Simulation summary

ZnGaInO4 in P2/m, zinc–oxygen divacancy, with its cations ordered, on the O site with 2 Ga + 2 Zn neighbours at a mean 1.99 Å, net spin 0 μB at charge +2 and 1 μB at charge +1, in a metastable form at charge +2 | HISS (remark: may be a broken-symmetry spin state; one charge is never the lowest (negative U); such barriers missed their lab check, and real ones can be far lower) | Marcus capture barrier (electron capture at charge +2) 0.57 eV | Marcus capture barrier (hole capture at charge +1) 0.05 eV
α-cristobalite SiO2(101) with 4.9 Q3 silanols (single Si-OH) per nm², reaction O-H* + SiMe3Cl + MeNH2 → O-SiMe3* + MeNH2·HCl (first ligand exchange), 1.63 nm² cell | ωB97M-V//r2SCAN+rVV10 (remark: r2SCAN+rVV10 missed its lab check on barriers) | activation barrier (from the adsorbed state) 0.76 eV | transition-state energy (relative to the separated reactants) -0.60 eV | reverse barrier (from the adsorbed products) 1.61 eV | overall barrier (largest rise from any state to a later one, desorption included) 1.50 eV
single Ir adatom on a free monolayer of MoS2, with one top S in 16 missing, unreacted with the surface | rev-vdW-DF2 (remark: the same calculation in r2SCAN+rVV10 missed its lab check) | binding energy against the free atom (positive if bound) 5.64 eV
aqueous-phase Si–C scission by OH⁻ in the SiF3-CH2SiH3 cluster model of SiC or SiCO, 3 further explicit waters, etchant at 1 mol/L, associative path | PBE0-D3(BJ)/SMD//B3LYP-D4 (remark: this method missed its lab check) | Gibbs energy of the reactant complex relative to the separated reactants (25 °C) 31.3 kJ/mol | Gibbs energy of the intermediate relative to the separated reactants (adduct, 25 °C) -48.3 kJ/mol | Gibbs energy of the second transition state relative to the separated reactants (Si-O forms, Si-C breaks and H transfer, 25 °C) 85.0 kJ/mol | Gibbs energy of the product complex relative to the separated reactants (25 °C) -132.0 kJ/mol
a free-standing (110) film of 6 cation layers cut from rock salt (Fm-3m) AlN, bare | r2SCAN+rVV10 (remark: this method missed its lab check) | change from the bulk in the spacing between cation layers 1 and 2 (counted from the surface, mean of both faces) -16.6 % | change from the bulk in the spacing between cation layers 2 and 3 (counted from the surface, mean of both faces) 10.8 % | change from the bulk in the spacing between cation layers 3 and 4 (counted from the surface, mean of both faces) -7.2 %
bare W(110) versus amorphous Si3N4 with 4.3 NH2 and 4.3 NH per nm², initial uptake of bis(cyclopentadienyl)dimethylhafnium after the inhibitor 3-hexyne (100 Pa; a layer with a one-molecule gap in each cell wherever it stays), precursor at 10 Pa | transition-state theory on rev-vdW-DF2//r2SCAN+rVV10 (no better than guessing on published processes) (remark: this method missed its lab check on sticking probabilities; first steps on ideal surfaces, not a film's selectivity; one patch of a glass that a learned potential made; the slab has a lower form; this approach missed its lab check on selectivity; uptake on W(110) is rough) | log10 of the uptake rate on W(110) over that on Si3N4 (150 °C) -21.9 | log10 of the uptake rate on W(110) over that on Si3N4 (250 °C) -18.3
initially bare Si(100), with buckled dimers (p(2×2)), then modified (added Cl: 10.2 per nm²), recoil ejection of SiCl3 from the surface, kick along the outward normal to the group SiCl3 as a whole, which has 1 Si-Si bond to the surface and whose Si lies 1.03 Å below the highest atom, 1.18 nm² cell at 0 K | RPBE on r2SCAN geometries (remark: the same calculation in r2SCAN missed its lab check on differences between elements' cohesive energies) | frozen-atom removal energy (to take neutral SiCl3 far away with every atom frozen) 1.94 eV
monoclinic ZrO2 in P21/c, N on O's site next to Si on Zr's site, charge +3, at a 3-fold site of O, C1 symmetry, local vibrational mode: the only one | PBEsol at r2SCAN's lattice (remark: its lab check passed, but had no case like this) | harmonic wavenumber 997 cm-1
the reaction Ti(N(CH3)2)(NH2)(Cp)* → Ti(NH2)(Cp)* + N(CH3)2* on N/Ti-terminated TiN(100) | harmonic transition-state theory on optB88-vdW//rev-vdW-DF2 (remark: the same calculation in rev-vdW-DF2 missed its lab check on barriers) | log10 of the forward rate constant in s⁻¹ (200 °C) -2.7 | log10 of the forward rate constant in s⁻¹ (300 °C) 0.1 | log10 of the forward rate constant in s⁻¹ (400 °C) 2.0 | log10 of the backward rate constant in s⁻¹ (300 °C, per site at unit coverages) 6.7
an isolated pair of neutral F and Fe atoms, lowest electronic state found, classical scattering by the repulsive part of the potential, by centre-of-mass energy | scalar-relativistic Hartree-Fock (remark: not checked against measurements) | momentum-transfer cross section (at 100 eV) 2.28 Å² | momentum-transfer cross section (at 300 eV) 1.25 Å² | momentum-transfer cross section (at 1000 eV) 0.620 Å² | momentum-transfer cross section (at 3000 eV) 0.277 Å²
the gas-phase reaction Ge(SiMe3)Cl3 → GeCl3 + SiMe3 | CCSD(T)//PBE0-D3(BJ) | bond dissociation enthalpy at 298 K 336.9 kJ/mol
H atom loss from gas-phase BH(PH3)⁻ to give B(PH3)⁻ | ωB97M-V//ωB97X-D3(BJ) (remark: not checked against measurements) | dissociation energy at 0 K 3.58 eV